First-principles data

With DFT (r2SCAN), we obtain for Sc2InS (R-3m) a Sc 3d partial density of states at the Fermi level per eV per Sc atom of 0.76, an In 5s partial density of states at the Fermi level per eV per In atom of 0.020, an In 5p partial density of states at the Fermi level per eV per In atom of 0.27 and a S 3p partial density of states at the Fermi level per eV per S atom of 0.032. Calculations on CuSmBaS3 (Cmcm) with r2SCAN shifted to the HSE06 gap yield a RI (long-wavelength limit) of 2.42, a high-frequency dielectric constant of 5.87, a refractive index at a wavelength of 589 nm of 2.57, a birefringence in the long-wavelength limit of 0.089, a birefringence (λ = 589 nm) of 0.101 and a direct-transition absorption onset at α = 1 × 10⁴ cm⁻¹ of 2.64 eV. With r2SCAN+rVV10, we obtain for K4Nd3TbSe8 (R-3m) an effective mass of conduction electrons within the a–b plane of 0.55 m0 and an electron effective mass along the c axis of 0.81 m0. With r2SCAN+rVV10, we obtain for CePb2NaTe4 (P2/m) a ΔH_f of -1.0 eV atom⁻¹. With hybrid DFT (HSE06), we obtain for InHS (C2/m) a calculated direct band gap of 2.55 eV and a calculated band gap including spin-orbit coupling of 2.55 eV. Calculations on Zr2AuSb3 (P-4m2) with DFT (r2SCAN) yield an interband contribution to ε_2 at 3 eV of 18 and an interband contribution to ε_2 at 5 eV of 10. Calculations on ZnIr2Sc2 (Immm) with DFT (r2SCAN) yield a mean Bader effective charge Q_B of Sc of 1.63 e, a mean Bader effective charge Q_B of Ir of -1.70 e and a mean Bader effective charge Q_B of Zn of 0.13 e. Calculations on Y2Ge3 (P4/mbm) with DFT (r2SCAN) yield an avg. Bader vol. (Y) of 16.4 Å^3 and an avg. Bader vol. (Ge) of 25.5 Å^3. With DFT (r2SCAN), we obtain for BaAgCuS2 (Cmme) a 3p-projected electron count per S site in the occupied bands of 5.2 and a mean energy of the filled sulfur 3p states measured from the valence band edge of -3.06 eV. Calculations on UMn2Rb2Se6 (C2/m) with r2SCAN+rVV10 yield an electric field gradient V_zz at Rb of -6.96 ×10²¹ V/m², an asymmetry parameter η of the Rb EFG tensor of 0.18, an abs(C_Q) for Rb of 22.5 MHz, a highest nuclear quadrupole resonance frequency of rubidium of 11.3 MHz, an electric field gradient V_zz at Mn of 0.40 ×10²¹ V/m² and an asymmetry parameter η of the Mn EFG tensor of 0.87. With DFT (r2SCAN), we obtain for Zn8CuNi2 (C2/m) a CIELAB lightness L* of 82, a CIE a* of 1, a b* of -2 and a C* of 2. Calculations on Sn3In6Ag (P21/m) with DFT (r2SCAN) yield a product of resistivity and electron mean free path along the least favourable axis of 19.0 ×10⁻¹⁶ Ω m².